tetragonal Cu₂ZnSnS₄ (CZTS) (I4̄, No. 82), carbon-for-sulfur substitution, 1 in 16 | PBEsol | substitution energy 4.13 eV
hexagonal Y₂PtSi₃ (P6/mmm, No. 191), zinc-for-silicon substitution, 1 in 12 | optB88-vdW (remark: doubtful: it includes the strain energy of another functional's geometry) | substitution energy 0.61 eV
trigonal ordered Zr₀.₂₅Ti₀.₇₅V₂ (P3m1, No. 156), tantalum-for-titanium substitution (next to 1 Ti, 12 V and 3 Zr), 1 in 9 | r2SCAN+SOC (remark: doubtful: it includes the strain energy of another functional's geometry) | substitution energy -0.67 eV
tetragonal Rh₂NiGa₃ (P4/mmm, No. 123), tin-for-gallium substitution (14-fold site), 1 in 12 | vdW-DF2 (remark: doubtful: it includes the strain energy of another functional's geometry) | substitution energy 1.11 eV
CaCuSn (P4/nmm), Ni substituting for Cu, 1 in 8 | MACE-MPA-0 (machine-learned potential) | substitution energy -0.03 eV
Sc4SeS3 (Cmmm), Cl substituting for S (site 1 of 2), 1 in 12 | LDA (remark: doubtful: it includes the strain energy of another functional's geometry) | substitution energy 1.77 eV
rhombohedral SnS₂ (tin disulfide) (R3̄m, No. 166), vanadium-for-tin substitution (site 2 of 2), 1 in 12 | rVV10 | substitution energy -0.78 eV
AlB2-type TiB2 (P6/mmm), Zn substituting for Ti, 1 in 8 | MS1 (remark: doubtful: it includes the strain energy of another functional's geometry) | substitution energy 4.94 eV
orthorhombic ZrSnS₄ (Pmn2₁, No. 31), indium-for-tin substitution, 1 in 4 | rev-vdW-DF2 | substitution energy 0.55 eV
monoclinic Pt₄AuSn (P2₁/m, No. 11), aluminum-for-platinum substitution (next to 1 Au, 10 Pt and 1 Sn), 1 in 16 | PBEsol | substitution energy -1.97 eV
hexagonal La₂RhSi₃ (P6/mmm, No. 191), aluminum-for-silicon substitution, 1 in 12 | MACE-MPA-0 (machine-learned potential) | substitution energy 0.68 eV
rock-salt SrO (Fm-3m), W substituting for Sr, 1 in 16 | SOGGA11 | substitution energy 6.55 eV
KLiCu2Br4 (I222), Mg substituting for Li, 1 in 4 | r2SCAN | substitution energy 2.20 eV
In4Ga3AlSe8 (P-42m), Zn substituting for In, 1 in 8 | r2SCAN+rVV10 | substitution energy 0.99 eV
Sn3Ge3Se2Te4 (P1), Al substituting for Ge (site 3 of 3), 1 in 6 | rVV10 | substitution energy 0.09 eV
orthorhombic ordered Mg₀.₂₅Cd₀.₅Hg₀.₂₅Te (Amm2, No. 38), gallium-for-cadmium substitution, 1 in 8 | HSE06 (remark: doubtful: it includes the strain energy of another functional's geometry) | substitution energy 1.23 eV
monoclinic Zr₆AlC₄ (P2₁/m, No. 11), cadmium-for-aluminum substitution, 1 in 4 | r2SCAN+SOC (remark: doubtful: it includes the strain energy of another functional's geometry) | substitution energy 0.95 eV
NiAs-type SnCu (P63/mmc), Mg substituting for Sn, 1 in 16 | AM05 (remark: doubtful: it includes the strain energy of another functional's geometry) | substitution energy 0.03 eV
D88 pentatitanium trisilicide, lead-for-titanium substitution (8-fold site), 1 in 30 | LDA (remark: doubtful: it includes the strain energy of another functional's geometry) | substitution energy 4.32 eV
monoclinic InGa₂Al₃Sb₆ (Pm, No. 6), lead-for-gallium substitution (site 1 of 2), 1 in 8 | SG4 (remark: doubtful: it includes the strain energy of another functional's geometry) | substitution energy 1.09 eV
rock-salt TaC (Fm-3m), Ag substituting for Ta, 1 in 27 | HSE06 | substitution energy 6.02 eV
CsCl-type IrAl, bismuth-for-aluminum substitution, 1 in 16 | r2SCAN+D3(BJ)-ATM | substitution energy 6.66 eV
orthorhombic SrTi₂Nb₂O₆ (Cmmm, No. 65), chlorine-for-oxygen substitution (3-fold site), 1 in 18 | BLYP (remark: doubtful: it includes the strain energy of another functional's geometry) | substitution energy 3.16 eV
rhombohedral ordered Sb₂Se₀.₅Te₂.₅ (R3m, No. 160), germanium-for-antimony substitution (site 2 of 4), 1 in 16 | HSE06+D3(BJ) (remark: doubtful: it includes the strain energy of another functional's geometry) | substitution energy 0.15 eV
rhombohedral Y₂Rh₃Ge (R3̄m, No. 166), gallium-for-germanium substitution, 1 in 4 | r2SCAN+SOC (remark: doubtful: it includes the strain energy of another functional's geometry) | substitution energy 0.14 eV
monoclinic TaMo₃Ge₇Si (Pm, No. 6), hafnium-for-molybdenum substitution (next to 9 Ge), 1 in 6 | HSE06 | substitution energy 0.27 eV
scheelite-type calcium molybdate (I4₁/a, No. 88), vanadium-for-calcium substitution, 1 in 8 | PBEsol | substitution energy 4.75 eV
MoNi2Si2 (P4/mbm), Sb substituting for Si, 1 in 12 | OFR2 (remark: doubtful: it includes the strain energy of another functional's geometry) | substitution energy 2.50 eV
orthorhombic ordered Cd₀.₂₅Zn₀.₇₅S₀.₇₅Se₀.₂₅ (Pma2, No. 28), copper-for-cadmium substitution, 1 in 4 | r2SCAN | substitution energy 1.50 eV
rhombohedral Ni₃ZnO₇ (R3̄, No. 148), sulfur-for-oxygen substitution (next to 3 Ni), 1 in 28 | r2SCAN | substitution energy 1.41 eV
tetragonal Fe₃Co₅ (P4mm, No. 99), chromium-for-iron substitution (site 1 of 3), 1 in 12 | r2SCAN | substitution energy 0.97 eV
Pd5Sn7 (I4mm), In substituting for Sn (site 2 of 3), 1 in 21 | MS1 (remark: doubtful: it includes the strain energy of another functional's geometry) | substitution energy -0.18 eV